Simulation summary

formula & space group & case & theory & remark & result \\
\hline
Co2AlSi2 & P-3m1 & - & r²SCAN+SOC & - & density of electronic states g(E) within roughly 0.4 eV on either side of the Fermi level 0.323 states/eV per atom \\
cubic ordered Cd₀.₇₅Zn₀.₂₅Se & P4̄3m & neutral point defect Znᵢ, 32-atom host supercell & r2SCAN meta-GGA & - & largest atomic shift in the host crystal 0.164 Å \\
Y4Au3Zn & P4/mmm & - & BEEF-vdW & - & density of electronic states g(E) within roughly 0.4 eV on either side of the Fermi level 0.789 states/eV per atom \\
orthorhombic Ga₂NP (110) & Pmc2₁ & 9.1 Å thin film & DFT (PBEsol) & - & CBM depth below vacuum 4.01 eV \\
double perovskite Sr₂AlTaO₆ & Fm3̄m & point defect Zn_Ta, 1-in-4 replacement & WC & - & energy of substitution 11.10 eV \\
monoclinic ScInS₃ & Cc & point defect Sb_S (next to 2 In and 1 Sc), 1-in-18 replacement & r²SCAN+D3(BJ) & - & energy of substitution 2.57 eV \\
hexagonal Ag₆InSn & P6̄m2 & neutral point defect Sn_Ag (site 1 of 2), 24-atom host supercell & mBEEF & doubtful & density of electronic states g(E) within roughly 0.4 eV on either side of the Fermi level 0.288 states/eV per atom \\
tetragonal LaTiAlGe₂ & I4̄m2 & neutral point defect V_Ti, 25-atom supercell, elemental reference states & DFT (PBEsol) & - & ΔE_f 1.46 eV \\
tetragonal ordered Ta₀.₅Nb₂.₅W & I4/mmm & - & PET-MAD-S 1.6 (machine-learned potential) & - & elastic modulus C44 42.08 GPa; Poisson's ratio from the Hill-averaged bulk and shear moduli 0.363; polycrystalline longitudinal sound velocity 4.016 km/s; transverse sound velocity v_t of the polycrystalline aggregate 1.865 km/s; θ_D^el 240.2 K \\
MnFe2Ni & I4/mmm & - & DFT (PBEsol) & doubtful & polycrystalline longitudinal sound velocity 6.439 km/s; transverse sound velocity v_t of the polycrystalline aggregate 3.784 km/s; θ_D^el 567.3 K \\
cubic Sc₂ZnGa (110) & Fm3̄m & 9.3 Å thin film & HISS & - & theoretical E_gap 0.00 eV \\
orthorhombic ordered Mg₀.₅Cd₀.₅O (010) & Pmmn & 9.0 Å thin film & HSEsol & - & CBM depth below vacuum 3.13 eV \\
rhombohedral IrNi (101̄0) & R3̄m & 3.8 Å thin film & r2SCAN meta-GGA & - & surface energy per unit area 2.64 J m-2 \\
tetragonal SrPdAuSi₂ & I4̄m2 & point defect In_Si, 1-in-10 replacement & r2SCAN meta-GGA & - & a 4.433 Å; unit cell dimension c 10.02 Å; avg. dopant–NN distance (5 neighbors) 2.788 Å; relative change in volume per atom 3.098 % \\
monoclinic Y₆As₅Bi (010) & C2/m & 18.6 Å thin film & HSE06 hybrid DFT & - & density of electronic states g(E) within roughly 0.2 eV on either side of the Fermi level 0.093 states/eV per atom \\
hexagonal Sc₆AgTe₂ (101̄0) & P6̄2m & 20.2 Å thin film & r²SCAN+rVV10 & - & theoretical E_gap 0.00 eV \\
orthorhombic YPt₂Ge & Pnma & point defect Si_Ge, 1-in-8 replacement & r2SCAN meta-GGA & - & energy of substitution -0.59 eV \\
orthorhombic TiPt₄ (100) & Imma & 7.9 Å thin film & DFT (PBEsol) & - & work function Φ 5.12 eV \\
Sc₂HfGa & - & (110)-oriented film, slab thickness of about 9 Å, indexed in the ordered cell, Ga atoms nearest the surface replaced with Al & r2SCAN meta-GGA & - & density of electronic states g(E) within roughly 0.2 eV on either side of the Fermi level 1.176 states/eV per atom \\
RhPtAg & P4/nmm & Cu substituting for Ag, 25% Cu & rev-vdW-DF2 & - & density of electronic states g(E) within roughly 0.4 eV on either side of the Fermi level 0.974 states/eV per atom \\
orthorhombic W₂Ru₄IrPt & Amm2 & - & r2SCAN meta-GGA & - & density of electronic states g(E) within roughly 0.4 eV on either side of the Fermi level 0.520 states/eV per atom; Hill-averaged shear modulus G_H 202.4 GPa; Young's modulus E in the Hill approximation 507.2 GPa; excess enthalpy over a mechanical mixture of Cmcm WRu₂Ir and Cmcm WRu₂Pt -4.183 meV per atom; Poisson's ratio from the Hill-averaged bulk and shear moduli 0.253; polycrystalline longitudinal sound velocity 6.017 km/s \\
tetragonal Ba₄IrRh₃Sb₄F₄ & I4̄2m & - & r2SCAN meta-GGA & - & density of electronic states g(E) within roughly 0.4 eV on either side of the Fermi level 0.452 states/eV per atom; excess enthalpy over a mechanical mixture of P4/nmm BaRhSbF and P4/nmm BaIrSbF -1.029 meV per atom \\
tetragonal TiNb₂As (100) & I4̄ & 10.2 Å thin film & PBEsol+DMFT & - & maximum long-time d-shell magnetic moment in the paramagnetic phase 0.268 Bohr magnetons; largest instantaneous d-shell magnetic moment 1.846 Bohr magnetons; effective mass enhancement 1.162 \\
tetragonal HgSb₂ (110) & I4₁/amd & 6.2 Å thin film & HSE06 hybrid DFT & doubtful: it includes the strain energy of another functional's geometry & surface energy per unit area 0.50 J m-2 \\
orthorhombic Sc₃CoAl₅ & Amm2 & point defect Ni_Co, 1-in-4 replacement & HSEsol & - & density of electronic states g(E) within roughly 0.4 eV on either side of the Fermi level 0.330 states/eV per atom \\
Mg₆AuGa & - & (100)-oriented film, thickness ≈ 7 Å, indexed as {110} in the underlying tetragonal cell, Cd substituted for the outermost Mg & DFT (PBEsol) & - & mean nearest-neighbour distance 2.884 Å; thickness between the outermost atoms 5.378 Å; nearest-neighbour distance from a substitution site to the rest of the slab 2.907 Å \\
2H-YCuO2 & P63/mmc & Si substituting for Cu, 12.5% Si & DFT (PBEsol) & doubtful & net spin magnetisation per cell 0.498 Bohr magnetons; highest spin moment of any atom 0.044 Bohr magnetons \\
cubic Ta₄CuTe₄Se₄ & F4̄3m & - & r²SCAN+D3(BJ) & - & density of electronic states g(E) within roughly 0.4 eV on either side of the Fermi level 0.677 states/eV per atom \\
NpSi2 & C2/c & - & PBEsol+SOC & - & density of electronic states g(E) within roughly 0.4 eV on either side of the Fermi level 1.601 states/eV per atom; highest spin moment of any atom 2.945 Bohr magnetons; maximum on-site orbital magnetic moment (absolute value) 2.647 Bohr magnetons \\
orthorhombic BaPd₄B & Pnma & - & r2SCAN meta-GGA & - & density of electronic states g(E) within roughly 0.4 eV on either side of the Fermi level 0.278 states/eV per atom \\
orthorhombic BaUO₄ & Pbcm & - & DFT (PBEsol) & - & theoretical maximum gap around the Fermi energy 2.122 eV; theoretical E_gap (HOMO-LUMO) 2.122 eV \\
hexagonal YTaN₂ & P6₃/mmc & - & PET-MAD-S 1.6 (machine-learned potential) & without LO-TO splitting & highest optical phonon frequency at Γ 650 cm-1 \\